- triclinic Zn8FeGa3O9N3 (P1, No. 1), (010) slab: r²SCAN non-dissociative H2O adsorption energy with the r2SCAN functional -1.00 eV
- Ti2GaSnC (R3m), (0001) surface: r²SCAN non-dissociative H2O adsorption energy with the r2SCAN functional -0.46 eV
- rhombohedral Hf4TiN5 (R-3m, No. 166), (10-110) slab: r²SCAN non-dissociative H2O adsorption energy with the r2SCAN functional -0.83 eV
- orthorhombic NiCu17Ge2 (Pmm2, No. 25), (001) slab: r²SCAN non-dissociative H2O adsorption energy with the r2SCAN functional -0.57 eV
- Pd5Tl (Pmm2), (001) surface: r²SCAN non-dissociative H2O adsorption energy with the r2SCAN functional -0.43 eV
- monoclinic Th3As5S (C2/m, No. 12), (001) slab: r²SCAN non-dissociative H2O adsorption energy with the r2SCAN functional -0.82 eV
- tetragonal Ta2RhAu (P4/nmm, No. 129), (001) slab: r²SCAN non-dissociative H2O adsorption energy with the r2SCAN functional -0.26 eV
- monoclinic Cu3Ga4Se8 (C2, No. 5), (100) slab: r²SCAN non-dissociative H2O adsorption energy with the r2SCAN functional -0.94 eV
- hexagonal AlZr3N2 (P63/mmc, No. 194), (10-10) slab: r²SCAN non-dissociative H2O adsorption energy with the r2SCAN functional -0.84 eV
- Pb3Bi24HfTe12Se12S4 (Cm), (001) surface: r²SCAN non-dissociative H2O adsorption energy with the r2SCAN functional -0.48 eV
- monoclinic Ir2GeSi (P21/c, No. 14), (100) slab: r²SCAN non-dissociative H2O adsorption energy with the r2SCAN functional -0.41 eV
- tetragonal TiMo2Au (P42/mmc, No. 131), (001) slab: r²SCAN non-dissociative H2O adsorption energy with the r2SCAN functional -1.09 eV